First-principles data

DFT-r2SCAN predicts that Ti2ZnN in P63/mmc (spin-orbit: if heavy) has a phonon-limited resistivity at 300 K along the best direction in r2SCAN, with any correction for spin-orbit coupling of 28.37 μΩ cm, a ratio of the highest to the lowest resistivity by direction in r2SCAN, with any correction for spin-orbit coupling of 2.20, a phonon-limited resistivity at 77 K by Ziman's formula in r2SCAN, with any correction for spin-orbit coupling of 5.39 μΩ cm, a rise of the phonon-limited resistivity with temperature at 300 K in r2SCAN, with any correction for spin-orbit coupling of 0.384 % per K, a Drude lifetime of the electrons at 300 K of 10.6 fs and a plasma energy in r2SCAN of 3.65 eV.